Calculated properties

ordered Mg0.5Zn0.5O in No. 31, at 10 GPa by GW (G0W0@PBE) => theoretical band gap 3.84 eV; vs measured: Mg0.5Zn0.5O (alloy): band gap = 4.5 eV (film)
kochkarite (Bi4PbTe7) in No. 164, +1.5% biaxial strain in the (0001) plane by PBE+D3(BJ) (remark: doubtful: the gap is so narrow that the bands may be inverted) => hole mass (harmonic mean over directions) 0.071 m_e
O10Ti5V in No. 38 by LDA (remark: doubtful: it includes the strain energy of another functional's geometry) => formation energy -3.24 eV/atom
S2Se2SnZr, 2D form, +2% biaxial strain in its plane by PBEsol => energy relative to the unstrained cell 6.520 meV/atom, mean in-plane stress, positive in tension 1.317 N/m
NbSi2Zr in No. 26 by r2SCAN => density of states within about 0.4 eV of the Fermi level 0.428 states/eV per atom
HfMg2O6Si in No. 146 by PBE => elastic constant C33 225.0 GPa, elastic constant C44 74.67 GPa, Poisson's ratio (Hill average) 0.257, longitudinal speed of sound in a polycrystal 6.896 km/s, transverse speed of sound in a polycrystal 3.944 km/s, elastic Debye temperature 600.1 K
CdZn2Te3 in C2221 by revPBE+D3 => theoretical smallest direct gap 1.213 eV
ordered CdS0.6Se0.4 in No. 119 by PET-OMat-S (machine-learned potential) => volume 27.6 Å³/atom
Re2Zn in No. 139 by PET-OMAD-S (machine-learned potential) => volume 14.1 Å³/atom
BrO3, 2D form by PBEsol => ionization energy 8.11 eV
CuNiAlF6 in P321 by PBE+U => formation energy -2.69 eV/atom
Ga6Te2Se3S in Cm by PET-OMAD-S+D3(BJ) (machine-learned potential) => formation energy -0.44 eV/atom
AlPtTa6 in No. 200 by PBEsol => density 15.97 g/cm³, mean distance to the nearest neighbour 2.640 Å, lattice constant a 5.142 Å, mean distance from the Ta site to its 14 nearest neighbours 2.988 Å
osmium in No. 194, at 7.5 GPa by PBEsol => lattice constant a 2.714 Å, lattice constant c 4.290 Å, density 23.09 g/cm³, mean distance to the nearest neighbour 2.656 Å, shortest distance from Os to its first shell of neighbours 2.656 Å, longest distance from Os to its first shell of neighbours 2.714 Å; vs measured: Os (P63/mmc) at ambient pressure: density = 22.4 g/cm³ (at 273 or 293 K); Os (hcp, P63/mmc) at ambient pressure: a = 2.74, c = 4.32 Å (298 K)
Ba5V3Cr2O15 in Cm by PBE+U => volume 13.5 Å³/atom
AuAg2Sn3 in Fmm2, -3% uniaxial strain along [100] by PBEsol => lattice constant a 5.378 Å, lattice constant b 9.693 Å, density 10.14 g/cm³, mean distance to the nearest neighbour 2.819 Å, shortest distance from Au to its first shell of neighbours 2.869 Å, longest distance from Au to its first shell of neighbours 2.927 Å